r²SCAN+U run on yttrium copper iron oxide (Y2CuFeO6) (P21/c) finished: net moment = 0.30 μB/atom